Nb4ZnSi (P4/mcc), (101) surface, 5.9 Å film | HSE12 | computed VBM–CBM gap 0.00 eV
V3Mo intermetallic (Fm-3m), (110) face, 4.2 Å thick layer | DFT-HSE06 | computed VBM–CBM gap 0.00 eV
NiIn6Bi2 intermetallic (P-62m), (10-10) face, 20.6 Å thick layer | DFT-HSE06 | computed VBM–CBM gap 0.00 eV
BaGaGeSb3 (P21/m) | DFT-HSE06 | computed VBM–CBM gap 0.00 eV
potassium scandium selenide (KScSe2) (R3m), (11-20) face, 5.9 Å thick layer | DFT-HSE06 | computed VBM–CBM gap 2.35 eV
Hf5VRu4 intermetallic (P4/mmm), (110) face, 9.1 Å thick layer | DFT-r2SCAN (remark: doubtful) | computed VBM–CBM gap 0.00 eV
SnGe4Si (I-4m2), (100) surface, 8.2 Å film, hydrogen-capped | WC | computed VBM–CBM gap 0.79 eV
Mg2Ga2S2Se3 (P-3m1), sheet, 2 layers | DFT (LDA) | computed VBM–CBM gap 0.65 eV
Sr3Ir2Ga4 (C2/m) | DFT-HSE06 | computed VBM–CBM gap 0.00 eV
hafnium titanium nickel germanide (HfTiNi2Ge2) (Cm) | DFT-PBEsol | computed VBM–CBM gap 0.61 eV
scandium copper silver selenide (Sc3Cu2AgSe6) (P-31m) | DFT-HSE06 | computed VBM–CBM gap 1.20 eV
strontium silver telluride (SrAg2Te2) (P-3m1), (11-20) face, 13.9 Å thick layer | DFT-r2SCAN | computed VBM–CBM gap 1.60 eV
PdZn5 intermetallic, (010) thin film, about 12 Å thick, with cadmium in place of the outermost zinc | DFT-PBEsol | computed VBM–CBM gap 0.00 eV
Cd4Ge4As7P (R3m) | DFT-r2SCAN | computed VBM–CBM gap 0.00 eV
BaSnS3 (Pnma), (010) surface, 5.9 Å film | DFT-PBEsol | computed VBM–CBM gap 1.76 eV
copper zinc chloride (Cu2ZnCl4) (I-42m), (101) face, 14.2 Å thick layer | DFT-HSE06 | computed VBM–CBM gap 3.38 eV
IrNiCu2 intermetallic (P4mm), (110) face, 7.4 Å thick layer | DFT-PBEsol | computed VBM–CBM gap 0.00 eV
K4In4As3P (P1) | DFT (LDA) | computed VBM–CBM gap 0.30 eV
Mg8Ag2In intermetallic (Imm2) | WC | computed VBM–CBM gap 0.00 eV
VNiGe (Pnma), (001) surface, 10.5 Å film | DFT-HSE06 | computed VBM–CBM gap 0.00 eV
Ti3CuZn2 intermetallic (P4/mmm) | DFT-PBEsol | computed VBM–CBM gap 0.00 eV
Hg2ZnSeTe2 (Cm), (010) face, 4.4 Å thick layer | DFT-HSE06 | computed VBM–CBM gap 2.31 eV
CuInTeS (Cc) | HSE12 | computed VBM–CBM gap 1.42 eV
InAl2B2As5 (R3m) | HISS | computed VBM–CBM gap 0.39 eV
Y5RuCu4 (P4/mmm) | DFT-HSE06 | computed VBM–CBM gap 0.00 eV
magnesium beryllium telluride (MgBe2Te3) (Cc), (010) face, 12.6 Å thick layer | mBEEF | computed VBM–CBM gap 2.67 eV
indium germanide (In5Ge), (010) thin film, about 8 Å thick, with gallium in place of the outermost indium | DFT-HSE06 | computed VBM–CBM gap 0.00 eV
cesium praseodymium sulfide (CsPrS2) (R-3m) | DFT-HSE06 | computed VBM–CBM gap 0.00 eV
ullmannite-type IrBiTe, (001) face, 6.5 Å thick layer | DFT-HSE06 | computed VBM–CBM gap 0.76 eV
Ag5Sn intermetallic (Cmmm), (100) face, 4.2 Å thick layer | DFT-HSE06 | computed VBM–CBM gap 0.00 eV
YAgSn intermetallic, (10-10) thin film, about 8 Å thick, with gold in place of the outermost silver | DFT-PBEsol | computed VBM–CBM gap 0.00 eV
NbSn2Se2S4 (C2/m) | HSE06+D3(BJ) | computed VBM–CBM gap 0.00 eV